Computed values

## wurtzite Al0.75Sc0.25N alloyed with Ga at 16.7% of the cation sites, (0001) film, -1% biaxial strain, one Al28Sc12Ga8N48 SQS
LDA results
remark: the same calculation in r2SCAN+rVV10 missed its lab check
ion-clamped dielectric constant perpendicular to c: 5.31
ε∞ (E ∥ c): 5.56

## CH3CH* dissociation to CH3C* + H* at the (10-11) surface of ruthenium
rev-vdW-DF2 results
length of the breaking C-H bond in the transition state: 1.51 Å
magnitude of the imaginary frequency at the transition state in the rigid-slab approximation: 639 1/cm
net Bader charge of the adsorbate at the transition state: -0.39 e
zero-point vibrational energy correction to the forward reaction barrier: -0.08 eV

## bare α-Al2O3(0001), ordered monolayer of the phosphonic acid C12H24F3O3P (R-PO(OH)2 → RPO3H* + H*, R = 12,12,12-trifluorododecyl, H* on a surface anion), 2.56 molecules per nm², 1 per cell
BEEF-vdW on rev-vdW-DF2 geometries results
remark: not checked against measurements; protons moved, so the layer isn't quite the equation's product; includes a rearrangement of the surface
per-molecule reaction energy ΔE_r (from the uncoated surface and gaseous reactant, ΔE_r < 0 favorable): -4.80 eV

## gaseous tris(tert-butoxo)bismuth (Bi(OtBu)3), Bi atom (bonded to 3 O), free gas-phase molecule
RPBE ΔSCF on r2SCAN+rVV10 geometries results
remark: its lab check passed, but lacked some of these elements
core-level Bi 4f7/2 binding-energy shift (relative to Bi bonded to 3 C in gaseous BiMe3): 1.05 eV